First-principles data

At the transition-state theory on r2SCAN+rVV10 level, the reaction O-H* + NiCp2 → O-Ni(C5H5)* + CpH (NiCp2 = bis(cyclopentadienyl)nickel) at a full inhibitor layer of (dimethylamino)trimethylsilane (bound by SiMe3(NMe2) + H* → SiC3H9* + C2H7N; 2.8 per nm²), less one molecule per cell, on amorphous SiO2 with 4.1 OH per 100 Å² of surface (1.45 nm² supercell, gas pressure 10 Pa) (remark: not checked against measurements; one patch of a glass that a learned potential made; the slab has a lower form; with estimated vibrations) shows a log10(k_des/s⁻¹) of the gaseous product at 250 °C of 8.6 and a log10 of the reaction probability per surface collision at 250 °C of -9.9.
According to transition-state theory on r2SCAN+rVV10, the reaction Ru(dmbd)(CO)2* + H2 → Ru(dmbd)(CO)2(H2) (which leaves the surface) on amorphous HfO2 with 6.7 OH per nm², carrying the product of Ru(dmbd)(CO)3 → Ru(dmbd)(CO)2* + CO (1.19 nm² cell, gas at 10 Pa) (remark: not checked against measurements; one patch of a glass that a learned potential made; the precursor's own reaction is doubtful) has a log10(k_des/s⁻¹) of the gaseous product at 250 °C of 10.7 and a log10 of the reaction probability per surface collision at 250 °C of -7.8.
At the transition-state theory on r2SCAN+rVV10 level, the reaction C4H11O3Si* + H2 → Si(nBu)(OH)3 + H* at a full inhibitor layer of butyltrihydroxysilane (bound by Si(nBu)(OH)3 + OH* → SiC4H11O3* + H2O; 3.6 per nm²) on amorphous Al2O3 with 7.2 OH per nm² (1.11 nm² cell, gas at 10 Pa) (remark: this method missed its lab check on layers' densities and losses; one patch of a glass that a learned potential made; the slab has a lower form) shows a log10(k_des/s⁻¹) of the gaseous product at 250 °C of 9.3 and a log10 of the reaction probability per surface collision at 250 °C of -24.9.